tetragonal La₂Rh₃CuAl₄ (P-4m2, No. 115), Ag_{Rh} (4-fold site), 1 of 12 replaced; r²SCAN; lattice constant a 4.308 Å; lattice constant c 10.26 Å; mean distance from the doped site to its 4 nearest neighbours 2.569 Å; change in volume per atom 0.927 %
galena (PbS) (Fm-3m, No. 225); r2SCAN+rVV10; lattice constant a 5.942 Å; vs experiment: a = 5.94 Å (300 K)
tetragonal CaMg₆VO₈ (P4/mmm, No. 123); r²SCAN; lattice constant a 4.331 Å; lattice constant c 8.576 Å
ZrMo3C2N2 (C2/m); r²SCAN; lattice constant a 12.48 Å; lattice constant b 2.987 Å; lattice constant c 5.123 Å
tetragonal MgAg₂GeO₄ (I-4, No. 82); r²SCAN; lattice constant a 5.055 Å; lattice constant c 8.597 Å
tetragonal Rb₃PtH₅ (P4/mbm, No. 127), Ga_{Pt}, 1 of 4 replaced; HSE06; lattice constant a 8.030 Å; lattice constant c 5.916 Å; mean distance from the doped site to its 4 nearest neighbours 1.596 Å; change in volume per atom 4.618 %
tetragonal Hg₂ZnTe₃ (I-4m2, No. 119), Bi_{Te} (next to 4 Hg), 1 of 15 replaced; r²SCAN; lattice constant a 4.522 Å; lattice constant c 19.46 Å; mean distance from the doped site to its 4 nearest neighbours 2.802 Å; change in volume per atom 0.415 %
ω-WB₂, Y_{W}, with 6.25% yttrium; r²SCAN; lattice constant a 3.021 Å; lattice constant c 14.12 Å; mean distance from the doped site to its 10 nearest neighbours 2.444 Å; change in volume per atom 1.807 %
CaPd4In2Sn (R-3m); r²SCAN; lattice constant a 4.710 Å; lattice constant c 23.05 Å
tetragonal Sr₂Pt₄Ga₃Sn (P-4m2, No. 115), Ge_{Sn}, 1 of 4 replaced; r²SCAN; lattice constant a 4.474 Å; lattice constant c 10.19 Å; mean distance from the doped site to its 4 nearest neighbours 2.520 Å; change in volume per atom -0.992 %
triclinic PdSnS₄ (P-1, No. 2); r2SCAN+D3(BJ); lattice constant a 3.602 Å; lattice constant b 5.902 Å; lattice constant c 6.183 Å; density 4.770 g/cm³; mean distance to the nearest neighbour 2.425 Å; mean distance from Pd to its 6 nearest neighbours 2.402 Å
monoclinic Sc₂V₂O₇ (C2/m, No. 12); r²SCAN; lattice constant a 6.251 Å; lattice constant b 8.915 Å; lattice constant c 5.092 Å
tiemannite (HgSe), Be_{Hg}, 1 of 16 replaced; r²SCAN; lattice constant a 6.113 Å; mean distance from the doped site to its 4 nearest neighbours 2.287 Å; change in volume per atom -3.364 %
Hf6C (P-31m); r²SCAN; lattice constant a 5.597 Å; lattice constant c 5.201 Å
β-ZnP2 (P21/c), Pd substituting for P (site 1 of 4), 1 in 32; r²SCAN; lattice constant a 8.814 Å; lattice constant b 7.318 Å; lattice constant c 7.493 Å; mean distance from the doped site to its 4 nearest neighbours 2.394 Å; change in volume per atom 0.274 %
trigonal LiSrCuF₆ (P312, No. 149); HSE06; lattice constant a 5.148 Å; lattice constant c 5.204 Å